Al2Ba2Pt (space group R-3m), (11-20) surface, 6.4 Å slab / DFT (PBEsol) / mean nearest-neighbour distance 2.800 Å / film thickness t from the outermost nuclear positions 5.322 Å / smallest interatomic separation 2.500 Å
As3CoMn3Ru2 (space group Amm2), (010) surface, 16.5 Å slab / r2SCAN meta-GGA / mean nearest-neighbour distance 2.460 Å / film thickness t from the outermost nuclear positions 15.41 Å / smallest interatomic separation 2.335 Å
CuHfIrSc (space group F-43m), (110) surface, 9.1 Å slab / r2SCAN meta-GGA / mean nearest-neighbour distance 2.662 Å / film thickness t from the outermost nuclear positions 7.131 Å / smallest interatomic separation 2.581 Å
In3GaTe4 (space group R-3m), (11-20) surface, 8.6 Å film / r2SCAN meta-GGA / mean nearest-neighbour distance 2.857 Å / film thickness t from the outermost nuclear positions 7.103 Å / smallest interatomic separation 2.669 Å
Mg2Cu (space group Fddd), (010) surface, 4.5 Å film / r2SCAN meta-GGA / mean nearest-neighbour distance 2.525 Å / film thickness t from the outermost nuclear positions 3.408 Å / smallest interatomic separation 2.379 Å
AlO6TaZr (space group P42nm), (100) surface, 4.7 Å slab / HSE06 hybrid DFT / mean nearest-neighbour distance 1.849 Å / film thickness t from the outermost nuclear positions 4.476 Å / smallest interatomic separation 1.795 Å
yttrium(III) telluride (Y2Te3) (space group Fddd), (100) surface, 8.6 Å slab / HSE06 hybrid DFT / mean nearest-neighbour distance 2.922 Å / film thickness t from the outermost nuclear positions 7.488 Å / smallest interatomic separation 2.834 Å
TmAu2 (space group I4/mmm), (001) surface, 4.5 Å film / DFT (PBEsol) / mean nearest-neighbour distance 3.016 Å / film thickness t from the outermost nuclear positions 3.087 Å / smallest interatomic separation 3.016 Å
Ag5Cu2 (space group I4/mmm), (110) surface, 10.0 Å slab / r2SCAN meta-GGA / mean nearest-neighbour distance 2.664 Å / film thickness t from the outermost nuclear positions 8.285 Å / smallest interatomic separation 2.390 Å
Ca3In4Ni4 (space group I-43m), (001) surface, 3.8 Å slab / r2SCAN meta-GGA / mean nearest-neighbour distance 2.729 Å / film thickness t from the outermost nuclear positions 3.400 Å / smallest interatomic separation 2.344 Å
TiMoSe4 (space group C2/m), sheet, 2 layers / r²SCAN+D3(BJ) / mean nearest-neighbour distance 2.529 Å / z_max − z_min of the atomic positions 9.735 Å / average interlayer spacing 6.422 Å
Ag6Al (space group R-3), (0001) surface, 11.6 Å slab / r2SCAN meta-GGA / mean nearest-neighbour distance 2.822 Å / film thickness t from the outermost nuclear positions 9.464 Å / smallest interatomic separation 2.807 Å
Fe4ScSi2 (space group P42/mnm), (001) surface, 5.6 Å slab / DFT (PBEsol) / mean nearest-neighbour distance 2.373 Å / film thickness t from the outermost nuclear positions 3.979 Å / smallest interatomic separation 2.299 Å
AuPtW (space group P4/nmm), (100) surface, 9.7 Å slab / r2SCAN meta-GGA / mean nearest-neighbour distance 2.677 Å / film thickness t from the outermost nuclear positions 8.296 Å / smallest interatomic separation 2.570 Å
Al2AsIn3Sb4 (space group C2), (100) surface, 14.9 Å slab / HSE06 hybrid DFT / mean nearest-neighbour distance 2.660 Å / film thickness t from the outermost nuclear positions 13.72 Å / smallest interatomic separation 2.482 Å
GeLaPt2 (space group Cmcm), (100) surface, 10.2 Å slab / r2SCAN meta-GGA / mean nearest-neighbour distance 2.598 Å / film thickness t from the outermost nuclear positions 8.771 Å / smallest interatomic separation 2.406 Å
AlCr4, (110)-oriented film, approximately 9 Å thick, {310} in cubic notation, with manganese replacing the outermost chromium / DFT (PBEsol) (remark: doubtful) / mean nearest-neighbour distance 2.417 Å / z_max − z_min of the atomic positions 8.341 Å / distance from a substituted site to the nearest host atom in the film 2.359 Å
CdSe3Zn2 (space group P31m), (10-10) surface, 18.4 Å slab / HSE06 hybrid DFT / mean nearest-neighbour distance 2.476 Å / film thickness t from the outermost nuclear positions 16.86 Å / smallest interatomic separation 2.390 Å
Hf3VS2Se6 (space group Cm), sheet, 2 layers / r²SCAN+D3(BJ) / mean nearest-neighbour distance 2.545 Å / z_max − z_min of the atomic positions 9.305 Å / average interlayer spacing 6.095 Å
Ag6Au5Zn (space group Immm), (001) surface, 6.0 Å slab / r2SCAN meta-GGA / mean nearest-neighbour distance 2.802 Å / film thickness t from the outermost nuclear positions 4.062 Å / smallest interatomic separation 2.699 Å
La3Mg4 (space group I4/mmm), (001) surface, 16.5 Å slab / r2SCAN meta-GGA / mean nearest-neighbour distance 3.263 Å / film thickness t from the outermost nuclear positions 13.69 Å / smallest interatomic separation 3.118 Å
Al3CuNi, (11-20)-oriented film, ca. 8 Å thick, outermost aluminum exchanged for cobalt / DFT (PBEsol) / mean nearest-neighbour distance 2.324 Å / z_max − z_min of the atomic positions 6.249 Å / distance from a substituted site to the nearest host atom in the film 2.271 Å
Mg7InSn2 (space group I4/mmm), (100) surface, 4.8 Å film / r2SCAN meta-GGA / mean nearest-neighbour distance 2.925 Å / film thickness t from the outermost nuclear positions 4.348 Å / smallest interatomic separation 2.894 Å
Zr2Ni2Sn (space group P42/mnm), (100) surface, 14.0 Å film / r2SCAN meta-GGA / mean nearest-neighbour distance 2.594 Å / film thickness t from the outermost nuclear positions 12.83 Å / smallest interatomic separation 2.462 Å
CoCuRu (space group P-3m1), (10-10) surface, 6.7 Å slab / DFT (PBEsol) / mean nearest-neighbour distance 2.423 Å / film thickness t from the outermost nuclear positions 5.627 Å / smallest interatomic separation 2.289 Å
TiSi2C3 (space group P3m1), (11-20) surface, 9.4 Å film / r2SCAN meta-GGA / mean nearest-neighbour distance 1.867 Å / film thickness t from the outermost nuclear positions 8.239 Å / smallest interatomic separation 1.792 Å
AsPd2Te (space group P-6m2), (11-20) surface, 6.0 Å slab / r2SCAN meta-GGA / mean nearest-neighbour distance 2.548 Å / film thickness t from the outermost nuclear positions 4.249 Å / smallest interatomic separation 2.471 Å
ZrAuIn (space group P-62m), (10-10) surface, 12.4 Å film / r2SCAN meta-GGA / mean nearest-neighbour distance 2.782 Å / film thickness t from the outermost nuclear positions 10.69 Å / smallest interatomic separation 2.688 Å
MoNb4, (110)-oriented film, approximately 10 Å thick, {310} in cubic notation, with nickel replacing the outermost niobium / DFT (PBEsol) / mean nearest-neighbour distance 2.606 Å / z_max − z_min of the atomic positions 8.085 Å / distance from a substituted site to the nearest host atom in the film 2.530 Å
Ge2NiSr2 (space group C2/m), (010) surface, 8.6 Å slab / r2SCAN meta-GGA / mean nearest-neighbour distance 2.650 Å / film thickness t from the outermost nuclear positions 6.764 Å / smallest interatomic separation 2.267 Å
manganese aluminum (MnAl), (100)-oriented film, film thickness ~8 Å, plane indexed on the ordered lattice, Sn replacing the outermost Al atoms / DFT (PBEsol) / mean nearest-neighbour distance 2.610 Å / z_max − z_min of the atomic positions 7.682 Å / distance from a substituted site to the nearest host atom in the film 2.708 Å
KCaAs (space group P4/nmm), (100) surface, 5.1 Å film / HSE06 hybrid DFT / mean nearest-neighbour distance 2.942 Å / film thickness t from the outermost nuclear positions 2.779 Å / smallest interatomic separation 2.849 Å